DFT results

Crystal; Symmetry; Case; Method; Mean density of states in a window of roughly ±0.2 eV centred on EF [states/eV per atom]
Ca3MgCu2; P4/mmm; biaxially strained by +1% in the (100) plane; PBEsol+D3(BJ); 0.831